DFT results

[PBEsol] Cs2NaRhF6 (Fm-3m): wavenumber of the most intense Raman band in the region above 50 cm⁻¹ = 200 cm⁻¹, absolute Raman efficiency of the dominant line at wavenumbers greater than 50 cm⁻¹ = 74.4 10⁻⁹ per cm and steradian, total Raman scattering efficiency above 50 cm⁻¹ (excluding LO modes) = 162.4 10⁻⁹ per cm and steradian, area of the strongest Raman peak normalized to the total area above 50 cm⁻¹ (LO phonons omitted) = 46 %, maximum phonon frequency ω_max at the Gamma point (no NAC) = 510 cm⁻¹
[PBEsol] Na₂MgGeO₄ (No. 82): wavenumber of the most intense Raman band in the region above 50 cm⁻¹ = 734 cm⁻¹, absolute Raman efficiency of the dominant line at wavenumbers greater than 50 cm⁻¹ = 70.8 10⁻⁹ per cm and steradian, total Raman scattering efficiency above 50 cm⁻¹ (excluding LO modes) = 146.4 10⁻⁹ per cm and steradian, area of the strongest Raman peak normalized to the total area above 50 cm⁻¹ (LO phonons omitted) = 48 %, maximum phonon frequency ω_max at the Gamma point (no NAC) = 734 cm⁻¹
[PBEsol] Ca₂YOF₅ (No. 44): wavenumber of the most intense Raman band in the region above 50 cm⁻¹ = 418 cm⁻¹, absolute Raman efficiency of the dominant line at wavenumbers greater than 50 cm⁻¹ = 7.5 10⁻⁹ per cm and steradian, total Raman scattering efficiency above 50 cm⁻¹ (excluding LO modes) = 65.4 10⁻⁹ per cm and steradian, area of the strongest Raman peak normalized to the total area above 50 cm⁻¹ (LO phonons omitted) = 11 %
[r2SCAN] HgCl₂ (No. 62): wavenumber of the most intense Raman band in the region above 50 cm⁻¹ = 305 cm⁻¹, absolute Raman efficiency of the dominant line at wavenumbers greater than 50 cm⁻¹ = 925.7 10⁻⁹ per cm and steradian, total Raman scattering efficiency above 50 cm⁻¹ (excluding LO modes) = 2083.3 10⁻⁹ per cm and steradian, fraction of the total integrated Raman intensity in the strongest peak = 44 %, maximum phonon frequency ω_max at the Gamma point (no NAC) = 372 cm⁻¹
[PBEsol] PaIO6 (R-3): wavenumber of the most intense Raman band in the region above 50 cm⁻¹ = 815 cm⁻¹, absolute Raman efficiency of the dominant line at wavenumbers greater than 50 cm⁻¹ = 1476.3 10⁻⁹ per cm and steradian, total Raman scattering efficiency above 50 cm⁻¹ (excluding LO modes) = 3022.0 10⁻⁹ per cm and steradian, area of the strongest Raman peak normalized to the total area above 50 cm⁻¹ (LO phonons omitted) = 49 %, maximum phonon frequency ω_max at the Gamma point (no NAC) = 815 cm⁻¹
[r2SCAN] RaBaNi2O6 (P-6m2) (remark: with a line 86% as strong at 637 cm⁻¹): wavenumber of the most intense Raman band in the region above 50 cm⁻¹ = 434 cm⁻¹
[PBEsol] RbNaMgTiO4 (I-4): wavenumber of the most intense Raman band in the region above 50 cm⁻¹ = 759 cm⁻¹, absolute Raman efficiency of the dominant line at wavenumbers greater than 50 cm⁻¹ = 83.6 10⁻⁹ per cm and steradian, total Raman scattering efficiency above 50 cm⁻¹ (excluding LO modes) = 216.4 10⁻⁹ per cm and steradian, area of the strongest Raman peak normalized to the total area above 50 cm⁻¹ (LO phonons omitted) = 39 %, maximum phonon frequency ω_max at the Gamma point (no NAC) = 759 cm⁻¹
[r2SCAN] Li2SiF6 (P312): wavenumber of the most intense Raman band in the region above 50 cm⁻¹ = 653 cm⁻¹, absolute Raman efficiency of the dominant line at wavenumbers greater than 50 cm⁻¹ = 16.6 10⁻⁹ per cm and steradian, total Raman scattering efficiency above 50 cm⁻¹ (excluding LO modes) = 22.2 10⁻⁹ per cm and steradian, area of the strongest Raman peak normalized to the total area above 50 cm⁻¹ (LO phonons omitted) = 75 %, maximum phonon frequency ω_max at the Gamma point (no NAC) = 721 cm⁻¹